Computed values

Task: estimate the r2SCAN+U result for tetragonal Ni2CrO5 (I4_1/amd, no. 141).
Answer: net spin moment 0.00 μ_B/atom

Task: estimate the DD-r2SCANH with spin-orbit coupling result for ZrSiO4 (I41/amd).
Answer: computed bandgap 7.71 eV
Experimentally, it has a band gap of 6.5 eV (body-centred tetragonal, approximate).